Calculated properties

* Nb on W's site in free-standing monolayer WS2 (2H) under 2% biaxial compression: r2SCAN+rVV10 (remark: depends on the cell's size; a carrier spreads over the cell; such values missed their lab check) (0/−) thermodynamic transition level above the valence band edge 0.50 eV, (0/−) thermodynamic transition level below the conduction band edge 1.60 eV, ε(0/-1) − E_vac -5.36 eV
* pristine α-Al2O3(0001), ordered monolayer of the phosphonic acid C8H19O3P (R-PO(OH)2 → RPO3H* + H*, R = octyl, H* on a surface anion), 3.41 molecules/nm², 2 per cell: rev-vdW-DF2 (remark: not checked against measurements; protons moved, so the layer isn't quite the equation's product; includes a rearrangement of the surface) average reaction energy per adsorbate (uncoated surface and gas as reference, negative = favourable) -4.12 eV, SAM formation energy per area vs the unfunctionalized surface and gas-phase precursor (favorable when negative) -14.0 eV/nm²
* amorphous 4:2:3 indium-gallium-zinc oxide, Ga atom (bonded to 4 O at 1.79 to 1.94 Å), melt-quench model no. 6, without defects: LAK on r2SCAN geometries (remark: such values missed their lab check; a learned potential made the glass; the sign means little, as η is near 1) NQCC C_Q for Ga-71 26.6 MHz
* the gas-phase reaction Mo(iPr-amd)3 + NH3 → Mo(NH2)(iPr-amd)2 + HiPr-amd, iPr-amd: N,N'-diisopropylacetamidinato: PBE0-D3(BJ) absolute wavenumber of the transition state's imaginary normal mode 893 cm-1, dTS(N-H), breaking bond 1.298 Å, dTS(Mo-N), breaking bond 3.350 Å, r‡(N···H), forming 1.243 Å, r‡(Mo···N), forming 2.148 Å